DFT results

N2H4 adsorbed on the Mo(110) surface precovered with 6.2 × 10^14 I atoms/cm², in-plane cell area 1.12 nm²; rev-vdW-DF2; shortest bond from adsorbate N to surface Mo: 2.24 Å; N-H bond length within the adsorbate: 1.03 Å; N-N bond length within the adsorbate: 1.46 Å